- hafnium orthosilicate (I4₁/amd), migration of the H interstitial, path: the lowest for long-range travel along one line, charge +1: r2SCAN (remark: not checked against measurements) lowest principal component of the activation elastic dipole tensor, transition state minus the orientation average of the ground state (positive if the crystal expands) -1.6 eV, ΔP2 (ΔP1 ≤ ΔP2 ≤ ΔP3), principal values of the saddle-point elastic dipole minus the orientation-averaged ground-state dipole, positive = expansive -0.6 eV, highest principal value of the activation elastic dipole tensor (saddle point minus orientation-averaged ground state, positive for expansion) 2.0 eV
- Sn atom dissolved interstitially in amorphous Ru₃₇Ta₃₇N₂₆, relaxed from the largest voids, site-averaged: r2SCAN (remark: a learned potential made the glass) Sn Bader charge at the local minimum 0.03 e, Bader atomic volume of Sn in the relaxed resting position 20.2 Å3, μ(Sn) at the equilibrium site 0.0 μB, shortest interatomic distance from Sn after relaxation 2.48 Å